Simulation summary

According to EAM (force field), MoPt$_3$Cu$_2$ (P4/mmm) (under biaxial strain of +1% in the (001) plane) has a volume of 13.8 Å³ per atom.